Simulation summary

## Sn impurity in Cu at 375 °C
GGA-PBEsol results
solute–vacancy binding energy: 0.367 eV
lattice relaxation volume of the solute: 10.0 Å³
jump-rate prefactor: 3.15 THz

## Tl impurity in Cu at 540 °C
VASP (PBE) results
solute–vacancy binding energy: 0.387 eV
lattice relaxation volume of the solute: 13.7 Å³
solute diffusion activation energy: 1.46 eV
log10 solute diff. coeff. (cm2/s): -11.08

## dilute solid solution of antimony in copper held at 337 °C and +1 GPa
GGA-PBEsol results
remark: positive pressure is hydrostatic tension
solute–vacancy binding energy: 0.463 eV
migration barrier for solute–vacancy exchange: 0.452 eV

## dilute solid solution of antimony in silver held at 440 °C and −1.5 GPa
GGA-PBEsol results
remark: positive pressure is hydrostatic tension
solute–vacancy binding energy: 0.231 eV
migration barrier for solute–vacancy exchange: 0.525 eV
jump-rate prefactor: 2.10 THz